Calculated properties

## Ag8Te (space group I4/mmm)
r2SCAN meta-GGA results
formation energy: 0.0 eV per atom